KNbO3 in Amm2, Ca substituting for K, 1 in 6 by DFT-HSE06 (remark: doubtful: it includes the strain energy of another functional's geometry) → substitution energy -1.65 eV